HSE06 hybrid DFT run on CdLu2Tl2Te5 (P3m1) finished: calculated band gap = 1.4 eV
r2SCAN meta-GGA run on HgMgSiS4 (I-4) finished: net magnetic moment μ = 0.0 μ_B/atom
r²SCANh run on Ba2PrNbO6 (P21/c) finished: ρ = 6.29 g/cm³, formation energy with respect to competing phases = -21 meV per atom [observed: Ba2PrNbO6 (Fm-3m): density 6.462 g/cm³]
DFT (PBE) run on MoCa3N4 (I-42m) finished: calculated Eg^dir = 2.17 eV
r2SCAN meta-GGA run on WSbO5F (Imma) finished: formation energy per atom = -1.9 eV per atom
DD-RSH-CAM run on Mg2Si (Fm-3m) finished: calculated difference between the lowest direct and fundamental band gaps (E_dir − Eg) in DD-RSH-CAM = 1.87 eV
r²SCAN+U run on ScFeF6 (R-3) finished: FM stabilisation energy against the most favourable competing order = -2 meV per magnetic atom
DFT (PBE) run on NbFeCa2O6 (P2_1/c) finished: formation energy per atom = -2.5 eV per atom
r2SCAN meta-GGA run on SiB3 (P2/m) finished: ρ = 2.47 g/cm³, formation energy with respect to competing phases = -21 meV per atom, cohesive energy = 5.85 eV per atom [observed: SiB3 (orthorhombic, Imma): density 2.52 g/cm³]
r2SCAN meta-GGA run on RhNiFe7 (R3) finished: volume = 12 Å³ per atom
r²SCAN+rVV10 run on InZn2AgTe4 (I-42m) finished: net magnetic moment μ = 0.0 μ_B/atom
r2SCAN meta-GGA run on Ta2CaO6 (Cmc2_1) finished: net magnetic moment μ = 0.0 μ_B/atom